Calculated properties

wakefieldite (cerium vanadate), at T = 600 K | r²SCAN+U | ω at 50% κ_ph accumulation (100 nm grains): 69 1/cm | ω at 90% κ_ph accumulation (100 nm grains): 266 1/cm
hexagonal elpasolite GaNaCs₂F₆, at T = 300 K | r2SCAN | ω at 50% κ_ph accumulation (100 nm grains): 38 1/cm | ω at 90% κ_ph accumulation (100 nm grains): 98 1/cm
InSiO₃ in P-31m, at T = 300 K | r2SCAN | ω at 50% κ_ph accumulation (100 nm grains): 86 1/cm | ω at 90% κ_ph accumulation (100 nm grains): 372 1/cm
KV5S8 in Cm, at 300 K | r2SCAN | ω at 50% κ_ph accumulation (100 nm grains): 77 1/cm | ω at 90% κ_ph accumulation (100 nm grains): 173 1/cm
Mg4Te3Se in P-4m2, at 300 K | r²SCAN+rVV10 | ω at 50% κ_ph accumulation (100 nm grains): 53 1/cm | ω at 90% κ_ph accumulation (100 nm grains): 91 1/cm
Cd₂Mn₃O₈ (cadmium manganese oxide) in C2/m, at T = 600 K | r²SCAN+U | ω at 50% κ_ph accumulation (100 nm grains): 81 1/cm | ω at 90% κ_ph accumulation (100 nm grains): 357 1/cm
Ba₂CaAg₂S₄ (barium calcium silver sulfide) in C2/m, at T = 300 K | r²SCAN+rVV10 | ω at 50% κ_ph accumulation (100 nm grains): 45 1/cm | ω at 90% κ_ph accumulation (100 nm grains): 160 1/cm
ZnS2O6F2 in P-3, at 300 K | r²SCAN+rVV10 | ω at 50% κ_ph accumulation (100 nm grains): 57 1/cm | ω at 90% κ_ph accumulation (100 nm grains): 154 1/cm
GeTa2O6 in Cc, at 300 K | r2SCAN | ω at 50% κ_ph accumulation (100 nm grains): 64 1/cm | ω at 90% κ_ph accumulation (100 nm grains): 269 1/cm
BaP₁₅ (barium phosphide) in P-1, at T = 300 K | r²SCAN+rVV10 | ω at 50% κ_ph accumulation (100 nm grains): 64 1/cm | ω at 90% κ_ph accumulation (100 nm grains): 184 1/cm
AgAlSnTe₄ (silver aluminum tin telluride) in I-4, at T = 300 K | r²SCAN+rVV10 | ω at 50% κ_ph accumulation (100 nm grains): 30 1/cm | ω at 90% κ_ph accumulation (100 nm grains): 55 1/cm
NiGaV₃Se₈ (nickel gallium vanadium selenide) in R3m, at T = 600 K | r2SCAN | ω at 50% κ_ph accumulation (100 nm grains): 43 1/cm | ω at 90% κ_ph accumulation (100 nm grains): 89 1/cm
AgZnGaF₆ (silver zinc gallium fluoride) in P-31c, at T = 300 K | r2SCAN | ω at 50% κ_ph accumulation (100 nm grains): 50 1/cm | ω at 90% κ_ph accumulation (100 nm grains): 213 1/cm
MnInAlS₄ (manganese indium aluminum sulfide) in I-4, at T = 300 K | r2SCAN | ω at 50% κ_ph accumulation (100 nm grains): 52 1/cm | ω at 90% κ_ph accumulation (100 nm grains): 104 1/cm
ZnScGaO4 in Imma, at 600 K | r2SCAN | ω at 50% κ_ph accumulation (100 nm grains): 85 1/cm | ω at 90% κ_ph accumulation (100 nm grains): 254 1/cm
Mg3SeS2 in Immm, at 600 K | r2SCAN | ω at 50% κ_ph accumulation (100 nm grains): 96 1/cm | ω at 90% κ_ph accumulation (100 nm grains): 238 1/cm